## [AuCl(OH)(H2O)2]⁺ in aqueous solution, square planar, singlet
B3LYP-D4/C-PCM with 12 explicit outer waters results
mean bond length from Au to Cl: 2.287 Å
mean bond length from Au to hydroxide: 1.967 Å
mean bond length from Au to water: 2.042 Å
number of hydrogen bonds donated to the outer waters: 5
number of hydrogen bonds accepted from the outer waters: 2